| Compound | Space group | Case | Method | Remark | Electron effective mass [m_e] | measured |
|---|---|---|---|---|---|---|
| C6H4ClNO | P21 | -1% biaxial strain in the (100) plane | rVV10 | doubtful | 2.59 | - |
| Cd2Ge3O8 | C2/m | - | r2SCAN | - | 0.26 | - |
| C6H5FN2S2 | P21/c | - | rVV10 | doubtful | 3.20 | - |
| CaIrO3-type MgGeO3 | - | - | PBEsol | - | 0.28 | - |
| YBaSe2F | P4/mmm | - | GLLB-SC | - | 0.37 | - |
| 3R-MoS2 | R3m | - | rev-vdW-DF2 | - | 0.64 | MoS2 (P63/mmc): electron mass = 0.85 m_e (approximate, electron-doped surface layer, density of order 1e13 cm-2, ARPES) |
| ordered Mg0.5Hg0.5S | Pmc21 | - | AM05 | - | 0.17 | - |
| V2Mg2O7 | P-1 | +3% biaxial strain in the (001) plane | PBEsol | doubtful | 4.93 | - |
| PtSrH4 | Immm | +3.38% shear strain between [001] and [100] | LDA | - | 0.25 | - |
| Bi2Si3O9 | P63/m | at 8 GPa | HLE17 | - | 1.08 | - |
| YKS2 | R-3m | on the lattice of KLaS2 | r2SCAN+SOC | - | 0.68 | - |
| Tl2TeCl4Br2 | I4/mmm | - | PBEsol | - | 0.44 | - |